Calculated properties

With DFT-r2SCAN, we obtain for a free-standing 1.07 nm thick (001) film of titanium trialuminide (Al$_3$Ti) in I4/mmm, no. 139 (D022 structure, 5 atomic layers, both faces Al-terminated, 300 K, current along [010], by projection on atomic spheres) a ballistic conductance projected onto layer 1 from the top (Al), normalised to the total of 10.1 %, a fraction of the ballistic conductance carried by layer 2 from the top (Al/Ti) of 38.7 % and a ballistic conductance projected onto layer 3 from the top (Al), normalised to the total of 2.2 %.
With B2GP-PLYP-D3(BJ)//ωB97X-D3(BJ), we obtain for the electron-induced heterolytic cleavage InCl(NH$_2$)$_2$ → In(NH$_2$)$_2$⁺ + Cl⁻ in the gas phase (remark: not checked against measurements) a thermodynamic threshold energy at 0 K of 7.15 eV.
With PBEsol (partly with r2SCAN force constants) + T-matrix and Boltzmann transport, we obtain for a hydrogen-for-oxygen substitution in periclase (magnesium oxide) (charge +1, defect conc. 1E20 cm-3, w/o free-carrier scattering) (remark: the same calculation in r2SCAN missed its lab check on dopants that give free carriers; the defect's scattering is probably a little low) a lattice thermal conductivity (T = 300 K, boundary mean free path Λ$_b$ = 20 nm) of 18.3 W/mK, a lattice thermal conductivity (T = 300 K, boundary mean free path Λ$_b$ = 100 nm) of 29.7 W/mK and a lattice thermal conductivity (T = 300 K, boundary mean free path Λ$_b$ = 1000 nm) of 40.2 W/mK.
With HSE06 ΔSCF on r2SCAN+rVV10 geometries, we obtain for a C atom (bonded to 3 H and N; one of 6 alike) of intact adsorbed Al(NMe2)3 on amorphous Al$_2$O$_3$ surface with OH at an areal density of 7.2 nm⁻² (0.90 nm⁻² coverage) (remark: its lab check passed, but had no case like this; one small patch, and a learned potential made the glass; the surface is metastable, as it has a lower form; at best metastable, as a reacted form is lower; a bond of the surface opens) an E$_B$(C 1s) (adsorbate-free surface E$_{vac}$ = 0, calibrated to one experimental line) of 290.73 eV.
Calculations on a Zn atom (neighbours O at 1.92, 2.03 and 2.06 Å; H at 1.70 Å; nearest metal Zn at 3.16 Å; 1.7 Å from the defect) at an O vacancy holding one H (charge 0; as H on metal; the missing O was bonded to 4 Zn; nearest metals Zn at 2.0 Å, Zn at 2.0 Å, Zn at 2.0 Å, Zn at 2.2 Å and Zn at 3.2 Å) in amorphous In-Ga-Zn oxide (In:Ga:Zn = 1:3:6) with HSE06 on r2SCAN geometries (remark: a learned potential made the glass; it may ionize in a larger cell; this form is never the stable one in HSE06) yield a s-orbital spin population in the atom's PAW sphere of 0.006 electrons, a p-orbital spin population in the atom's PAW sphere of 0.008 electrons and an atomic d spin population ρ$_d$ within the PAW radius of 0.003 electrons.
Calculations on MoCl5 adsorbed on (0001) surface of wurtzite CoO bearing 5.7 bridging OH groups per square nanometre, representing cobalt native oxide (1.40 nm² supercell) with rev-vdW-DF2//r2SCAN+rVV10 (remark: not checked against measurements; includes a rearrangement of the surface; this method nearly closes the oxide's gap) yield an energy of molecular adsorption, with negative values meaning bound of -4.07 eV.
With transition-state theory on optB88-vdW//r2SCAN+rVV10, we obtain for the reaction O-H* + HfCl4 → O-HfCl3* + HCl at a full inhibitor layer of (dimethylamino)trimethylsilane (bound by SiMe3(NMe2) + H* → SiC3H9* + C2H7N; 2.5 per nm²) on disordered RuO$_2$ layer on Ru(0001), with 3.8 OH per nm² (a model of ruthenium's native oxide) (supercell area 1.57 nm², p$_{gas}$ = 10 Pa) (remark: not checked against measurements; from a constrained structure, not a true saddle; its electronic state is in doubt; one patch of a glass that a learned potential made; other bonds change too; the inhibitors move aside, over an unknown barrier; the top may be a constrained point on the way into the layer; with estimated vibrations) an Arrhenius parameter E$_a$ for the rate constant from the adsorbed state at 250 °C of 0.93 eV, a log10 of the rate constant from the adsorbed state in s⁻¹ at 250 °C of 3.1 and a log10 of the reaction probability per impingement at T = 250 °C of -11.3.
Calculations on MoOI adspecies on the Si termination of tetragonal MoSi$_2$(112) with detailed balance with unit sticking on rev-vdW-DF2 (remark: this method missed its lab check on binding energies) yield a log10 k$_{des}$ (s⁻¹) at 200 °C of -43.1, a log10 k$_{des}$ (s⁻¹) at 300 °C of -32.3 and a log10 k$_{des}$ (s⁻¹) at 400 °C of -24.7.
Calculations on atomic H adsorbed on Ir(111) precovered with 2.5 (MeCp) per nm² (surface cell area 1.61 nm²) with RPBE//rev-vdW-DF2 (remark: the same calculation in rev-vdW-DF2 missed its lab check on clean surfaces) yield a formation energy relative to H$_2$(g) of -0.21 eV.
Calculations on lone tungsten atom on a free-standing one-layer 1T-PtSe$_2$ membrane with one missing Se atom in the top face with rev-vdW-DF2 on r2SCAN+rVV10 geometries (remark: the same calculation in r2SCAN+rVV10 missed its lab check; may not be converged) yield a saddle-point energy for permeation relative to the free atom of -3.20 eV.
With HSE06-D3(BJ)//r2SCAN+rVV10, we obtain for the reaction O-H* + MoCl5 → O-MoCl4* + HCl at a full inhibitor layer of (dimethylamino)trimethylsilane (bound by SiMe3(NMe2) + H* → SiC3H9* + C2H7N; 2.0 per nm²) on β-Si$_3$N$_4$(0001) with surface group densities of 6.0 nm⁻² (OH) and 6.0 nm⁻² (NH) (1.50 nm² supercell) (remark: not checked against measurements; the slab has a lower form) a reaction energy between isolated reactants and isolated products of 0.46 eV.
Calculations on AsH$_3$ adsorbed on the clean Co(0001) surface (molecular adsorption, coverage 1.19 nm⁻²) with vdW-DF2 (remark: the same calculation in r2SCAN+rVV10 missed its lab check; at best metastable, as a reacted form is lower in r2SCAN+rVV10) yield an adsorption energy (negative if bound) of -0.48 eV.
With r2SCAN with semicore states, we obtain for a Zn atom (bonded to 4 O at 1.96 to 2.00 Å) in amorphous indium zinc oxide with an atomic In:Zn ratio of 1:3 (defect-free, melt-quenched sample 4) (remark: such values missed their lab check; a learned potential made the glass) a ⁶⁷Zn quadrupolar coupling constant C_Q of -12.7 MHz.
With a collision-limit estimate on r2SCAN-D4//PBE0-D3(BJ), we obtain for the gas-phase reaction [Ge(OH)2]2 → 2 Ge(OH)2 (remark: not checked against measurements) an upper-bound log10 k(p→∞) at 200 °C, with k in s⁻¹ of 8.2, an upper-bound log10 k(p→∞) at 300 °C, with k in s⁻¹ of 10.0 and an upper-bound log10 k(p→∞) at 400 °C, with k in s⁻¹ of 11.2.
With LAK on r2SCAN geometries, we obtain for an O atom (bonded to 2 In and 1 Ga; 3.97 Å from the defect) at interstitial H (charge -1; as H on metal; nearest metals In at 1.8 Å, In at 2.1 Å, In at 3.1 Å, In at 3.5 Å and In at 3.7 Å) in amorphous In-Ga oxide (In:Ga = 3:1) (remark: such values missed their lab check; a learned potential made the glass; usually not the lowest form at this charge) an oxygen-17 quadrupolar coupling C_Q of 5.61 MHz.
Calculations on a monovacancy adjacent to an interstitial oxygen atom in diamond cubic silicon in Fd$\bar{3}$m, no. 227 (charge -1, spin 1/2, about C2v symmetry, nucleus: Si with 3 Si at 2.33 to 2.38 Å, with the most spin, mean of 2 alike) with DD-PBE0 on HSE06 geometries (remark: the isotropic part lacks core polarization) yield an isotropic part of the ²⁹Si hyperfine tensor of -357 MHz and an axial spin-dipolar term b of the ²⁹Si A-tensor (A∥ = a$_{iso}$ + 2b) of -24.7 MHz.